| Formula | System | Functional | Remark | Result |
|---|---|---|---|---|
| Ge(100)-(2×1), with one H on each dimer atom | band of the rock of CH3 bonded to N (mixed with the rock of CH3 bonded to C; rock of CH2 bonded to C and N; the higher in wavenumber of 2 such; one mode per cell) at the reacting site after the step Ge-H* + Hf(NEtMe)4 → Ge-NEtMe* + HfH(NEtMe)3, 1.3 nm² cell | DFT (PBEsol) | not checked against measurements; the product may have lower forms | infrared intensity per cell for polarization perpendicular to the surface 0.6 km/mol |
| (101) surface of α-cristobalite SiO₂ with 4.9 Q³ silanols/nm² | band of the Si-O stretch of OH bonded to Si (one mode per cell) at the reacting site after the step O-H* + Ru(EtCp)(dmpd) → O-Ru(EtCp)* + Hdmpd (dmpd = 2,4-dimethylpentadienyl), 1.6 nm² per periodic cell | DFT (PBEsol) | not checked against measurements; the product may have lower forms | infrared intensity per cell for polarization perpendicular to the surface 44 km/mol |
| m-HfO₂(1̄11) surface without adsorbates | band of the antisymmetric deformation of CH3 bonded to Si (6 modes per cell) at the reacting site after the step SiMe3Cl → SiMe3* + Cl*, 1.3 nm² per periodic cell | DFT (PBEsol) | not checked against measurements; the product may have lower forms; rough, from few k-points | in-plane infrared intensity Ix + Iy per cell 5.1 km/mol |
| clean Ir(111) | band of the rock of CH3 bonded to C (mixed with the twist of CH2 bonded to C and Ir; the higher in wavenumber of 2 such; one mode per cell) at the reacting site before the step Et* + H* → C2H6 (earlier: C2H6 dissociates at a bond to H), 1.0 nm² per periodic cell | rev-vdW-DF2 | not checked against measurements | infrared intensity per cell for polarization perpendicular to the surface 0.0 km/mol |
| clean Ru(0001) | band of the antisymmetric deformation of CH3 bonded to N (the lower in wavenumber of 2 such; 2 modes per cell) at the reacting site after the step Hf(NMe2)4 → Hf(NMe2)3* + NMe2*, 1.0 nm² per periodic cell | DFT (PBEsol) | not checked against measurements; the product may have lower forms | infrared intensity per cell for polarization perpendicular to the surface 0.8 km/mol |
| Si(001)-(2×1) surface terminated with hydrogen except at the reaction site | band of the Ge-H stretch of GeH bonded to Ge and two Si (one mode per cell) at the reacting site before the step Br* + H* → HBr(g) (at the two atoms of one dimer (Ge-Br and Ge-H)), 2.4 nm² per periodic cell | rev-vdW-DF2 | not checked against measurements | infrared intensity per cell for polarization perpendicular to the surface 19 km/mol |
| (0001) surface of β-Si₃N₄ bearing 6.0 NH₂ and 6.0 NH per square nanometer | band of the twist of NH2 bonded to Hf and Si (mixed with the wag of NH2 bonded to Hf and Si; the higher in wavenumber of 2 such; one mode per cell) at the reacting site before the step N-HfCl2(NH2)* + NH3 → N-HfCl(NH2)2* + HCl (earlier: HfCl4 binds at N-H and loses Cl as HCl, then NH3 replaces the grafted group's Cl with NH2, releasing HCl), 1.5 nm² per periodic cell | DFT (PBEsol) | not checked against measurements | infrared intensity per cell for polarization perpendicular to the surface 22 km/mol |
| OH-terminated amorphous InGaZnO₄ (6.9 OH nm⁻²) | band of the Ga-O stretch of OH bonded to Ga (one mode per cell) at the reacting site before the step O-H* + O-SiMe2(NMe2)* → (O)2SiMe2* + HNMe2 (earlier: SiMe2(NMe2)2 binds at O-H and loses NMe2 as HNMe2), 1.2 nm² per periodic cell | r2SCAN+rVV10 | not checked against measurements; one small patch, and a learned potential made the glass | infrared intensity per cell for polarization perpendicular to the surface 12 km/mol |
| OH-terminated amorphous Al₂O₃ (7.2 OH nm⁻²) | band of the bend of OH bonded to Al and Hf (one mode per cell) at the reacting site after the step O-H* + HfCl4 → O-HfCl3* + HCl, 1.1 nm² per periodic cell | r2SCAN+rVV10 | not checked against measurements; one small patch, and a learned potential made the glass; other bonds also changed, which the equation doesn't show; the product may have lower forms | infrared intensity per cell for polarization perpendicular to the surface 42 km/mol |
| clean Mo(110) | band of the antisymmetric C-H stretch of CH3 bonded to N (2 modes per cell) at the reacting site before the step NMe2* + H* → HNMe2 (earlier: HNMe2 dissociates at a bond to H), 1.1 nm² per periodic cell | rev-vdW-DF2 | not checked against measurements | infrared intensity per cell for polarization perpendicular to the surface 1.1 km/mol |
| clean Rh(111) | band of the up-and-down vibration of H bonded to three Rh (one mode per cell) at the reacting site before the step Me* + H* → CH4 (earlier: CH4 dissociates at a bond to H), 1.0 nm² per periodic cell | rev-vdW-DF2 | not checked against measurements | infrared intensity per cell for polarization perpendicular to the surface 0.0 km/mol |
| MgO(111) hydroxylated to 13.1 bridging OH per nm² | band of the O-H stretch of OH bonded to three Mg (9 modes per cell) at the reacting site before the step O-H* + Hf(NMe2)4 → O-Hf(NMe2)3* + HNMe2, 0.9 nm² per periodic cell | DFT (PBEsol) | not checked against measurements; rough, from few k-points | in-plane infrared intensity Ix + Iy per cell 0.0 km/mol |
| H-passivated Si₀.₅Ge₀.₅(100)-2×1 surface with one H atom per dimer atom | band of the C-H stretch of CH2 bonded to C and N (the higher in wavenumber of 2 such; 2 modes per cell) at the reacting site after the step Si-H* + Hf(NEtMe)4 → Si-Hf(NEtMe)3* + HNEtMe, 1.2 nm² per periodic cell | rev-vdW-DF2 | not checked against measurements; one random arrangement of the alloy; the product may have lower forms | infrared intensity per cell for polarization perpendicular to the surface 3.2 km/mol |
| hydroxylated hexagonal La₂O₃(0001) surface with 10.0 OH/nm² | band of the bend of OH bonded to three La (the 3rd highest in wavenumber of 4 such; 2 modes per cell) at the reacting site before the step O-H* + HfCl4 → O-HfCl3* + HCl, 1.2 nm² per periodic cell | DFT (PBEsol) | not checked against measurements; one of several forms of this termination; rough, from few k-points | in-plane infrared intensity Ix + Iy per cell 270 km/mol |
| bare W(110) | band of the C-O stretch of O bonded to C and two W (the higher in wavenumber of 2 such; one mode per cell) at the reacting site after the step Mo(CO)6 → Mo(CO)5* + CO*, 1.1 nm² cell | rev-vdW-DF2 | not checked against measurements; the product may have lower forms | infrared intensity per cell for polarization perpendicular to the surface 6.9 km/mol |
| AlN(101̄0) fully covered with Al–NH₂ and N–H groups (one adsorbate per top-layer Al or N) | band of the antisymmetric N-H stretch of NH2 bonded to Hf (2 modes per cell) at the reacting site after the step N-H* + N-Hf(NH2)3* → (N)2Hf(NH2)2* + NH3 (earlier: HfCl4 binds at N-H and loses Cl as HCl, then NH3 replaces the grafted group's Cl with NH2, releasing HCl (three times)), 0.9 nm² per periodic cell | r2SCAN+rVV10 | not checked against measurements; the product may have lower forms | infrared intensity per cell for polarization perpendicular to the surface 5.0 km/mol |